Computed values

* La$_4$Zn$_5$P (P$\bar{1}$): r2SCAN formation enthalpy -0.64 eV/atom